| Formula | Space group | Functional | Remark | Result |
|---|---|---|---|---|
| monoclinic La3Ga2Ge2 | #12 | r2SCAN meta-GGA | - | elastic constant C44 60.9 GPa; elastic constant C55 35.0 GPa; elastic constant C66 34.4 GPa; elastic constant C15 17.7 GPa; elastic constant C25 -12.5 GPa; elastic constant C35 8.5 GPa |
| ZnN2H4Te | P21 | r2SCAN+rVV10 | elastically unstable | elastic constant C46 1.0 GPa |
| monoclinic InGa7N8 | #8 | r2SCAN meta-GGA | - | elastic constant C46 0.8 GPa |
| orthorhombic Zr2TiRh3 | #71 | r2SCAN meta-GGA | - | elastic constant C44 93.5 GPa; elastic constant C55 39.6 GPa; elastic constant C66 79.6 GPa |
| C6H18Cl4N2Pt | P21/c | r2SCAN+rVV10 | - | elastic constant C46 0.8 GPa |
| tetragonal BaMgIn3 | #119 | r2SCAN meta-GGA | - | elastic constant C11 71.3 GPa; elastic constant C12 21.2 GPa; elastic constant C13 24.6 GPa; elastic constant C33 74.7 GPa; elastic constant C44 32.6 GPa; elastic constant C66 25.8 GPa |
| HfZr5N4 | C2/m | r2SCAN meta-GGA | - | elastic constant C11 334 GPa; elastic constant C12 128 GPa; elastic constant C13 145 GPa; elastic constant C22 353 GPa; elastic constant C23 87.6 GPa; elastic constant C33 327 GPa |
| CdSc2S4 thiospinel | - | r2SCAN meta-GGA | - | elastic constant C11 98.9 GPa; elastic constant C12 65.8 GPa; elastic constant C44 37.0 GPa |
| orthorhombic Ag3PTe4 | #31 | r2SCAN+rVV10 | - | elastic constant C44 12.2 GPa; elastic constant C55 9.6 GPa; elastic constant C66 11.2 GPa |
| orthorhombic Zr3RhO | #63 | r2SCAN meta-GGA | - | elastic constant C11 267 GPa; elastic constant C12 127 GPa; elastic constant C13 117 GPa; elastic constant C22 245 GPa; elastic constant C23 113 GPa; elastic constant C33 274 GPa |
| triclinic Cr8O21 | #2 | r2SCAN+U | - | elastic constant C24 -1.1 GPa; elastic constant C25 1.8 GPa; elastic constant C26 6.1 GPa; elastic constant C34 -3.2 GPa; elastic constant C35 -0.3 GPa; elastic constant C36 -1.7 GPa |
| orthorhombic Y8Si11 | #44 | r2SCAN meta-GGA | - | elastic constant C44 62.3 GPa; elastic constant C55 66.7 GPa; elastic constant C66 89.3 GPa |
| tetragonal YTiPd6 | #123 | r2SCAN meta-GGA | - | elastic constant C11 234 GPa; elastic constant C12 130 GPa; elastic constant C13 124 GPa; elastic constant C33 238 GPa; elastic constant C44 86.3 GPa; elastic constant C66 92.2 GPa |
| orthorhombic MgPd2As | #62 | r2SCAN meta-GGA | - | elastic constant C44 53.4 GPa; elastic constant C55 22.1 GPa; elastic constant C66 41.3 GPa |
| GdB2 | P6/mmm | r2SCAN meta-GGA | - | elastic constant C11 278 GPa; elastic constant C12 85.0 GPa; elastic constant C13 76.0 GPa; elastic constant C33 325 GPa; elastic constant C44 155 GPa |
| BaSr3Pt | Cmc21 | r2SCAN+rVV10 | - | elastic constant C11 35.1 GPa; elastic constant C12 7.1 GPa; elastic constant C13 10.3 GPa; elastic constant C22 26.9 GPa; elastic constant C23 6.1 GPa; elastic constant C33 31.3 GPa |
| orthorhombic CaGa2Te4 | #66 | r2SCAN+rVV10 | - | elastic constant C44 7.4 GPa; elastic constant C55 19.4 GPa; elastic constant C66 22.7 GPa |
| rhombohedral BaSrTeSe | #160 | r2SCAN+rVV10 | - | elastic constant C11 66.7 GPa; elastic constant C12 20.2 GPa; elastic constant C13 27.8 GPa; elastic constant C33 60.7 GPa; elastic constant C44 32.1 GPa; elastic constant C14 10.8 GPa |
| orthorhombic SrZn2Ga5 | #71 | r2SCAN meta-GGA | - | elastic constant C11 84.0 GPa; elastic constant C12 34.6 GPa; elastic constant C13 36.1 GPa; elastic constant C22 148 GPa; elastic constant C23 37.2 GPa; elastic constant C33 105 GPa |
| monoclinic La2C2Cl | #15 | r2SCAN meta-GGA | - | elastic constant C11 79.0 GPa; elastic constant C12 42.7 GPa; elastic constant C13 31.8 GPa; elastic constant C22 90.5 GPa; elastic constant C23 43.1 GPa; elastic constant C33 116 GPa |
| triclinic Cr2Ti5O13 | #2 | r2SCAN+U | - | elastic constant C11 319 GPa; elastic constant C12 135 GPa; elastic constant C13 140 GPa; elastic constant C22 386 GPa; elastic constant C23 127 GPa; elastic constant C33 389 GPa |
| YCu2ScO4 | P-3m1 | r2SCAN meta-GGA | - | elastic constant C11 197 GPa; elastic constant C12 72.9 GPa; elastic constant C13 100 GPa; elastic constant C33 333 GPa; elastic constant C44 16.5 GPa; elastic constant C14 -1.4 GPa |
| hexagonal Sc3AgAl3Ge2 | #189 | r2SCAN meta-GGA | - | elastic constant C11 155 GPa; elastic constant C12 71.9 GPa; elastic constant C13 64.4 GPa; elastic constant C33 173 GPa; elastic constant C44 73.1 GPa |
| tetragonal Nb2PdAl | #123 | r2SCAN meta-GGA | elastically unstable | elastic constant C11 171 GPa; elastic constant C12 212 GPa; elastic constant C13 132 GPa; elastic constant C33 262 GPa; elastic constant C44 94.5 GPa; elastic constant C66 92.0 GPa |
| monoclinic Y2CuSn2 | #12 | r2SCAN meta-GGA | - | elastic constant C44 56.7 GPa; elastic constant C55 35.9 GPa; elastic constant C66 45.4 GPa; elastic constant C15 -7.1 GPa; elastic constant C25 10.2 GPa; elastic constant C35 -1.6 GPa |
| tetragonal Pd14InTe | #123 | r2SCAN meta-GGA | - | elastic constant C11 223 GPa; elastic constant C12 124 GPa; elastic constant C13 160 GPa; elastic constant C33 199 GPa; elastic constant C44 76.2 GPa; elastic constant C66 26.4 GPa |
| Cs2B12Br12 | R-3 | r2SCAN+rVV10 | - | elastic constant C11 16.8 GPa; elastic constant C12 9.5 GPa; elastic constant C13 7.4 GPa; elastic constant C33 13.8 GPa; elastic constant C44 5.5 GPa; elastic constant C14 -1.4 GPa |
| Ca2ZrMoO6 | P-1 | r2SCAN+U | - | elastic constant C24 16.0 GPa; elastic constant C25 9.6 GPa; elastic constant C26 7.4 GPa; elastic constant C34 7.9 GPa; elastic constant C35 12.6 GPa; elastic constant C36 12.7 GPa |
| monoclinic NiFeSe4 | #14 | r2SCAN meta-GGA | - | elastic constant C44 69.8 GPa; elastic constant C55 66.6 GPa; elastic constant C66 67.5 GPa; elastic constant C15 2.6 GPa; elastic constant C25 -2.2 GPa; elastic constant C35 -0.6 GPa |
| Na2VO2(PO4) | P21/c | r2SCAN meta-GGA | - | elastic constant C11 61.0 GPa; elastic constant C12 27.4 GPa; elastic constant C13 17.4 GPa; elastic constant C22 51.0 GPa; elastic constant C23 19.3 GPa; elastic constant C33 32.3 GPa |
| monoclinic La6Bi2Te3Se | #12 | r2SCAN+rVV10 | - | elastic constant C46 -11.4 GPa |
| orthorhombic Ba2FeSbS5 | #62 | r2SCAN+rVV10 | - | elastic constant C44 31.2 GPa; elastic constant C55 17.0 GPa; elastic constant C66 15.8 GPa |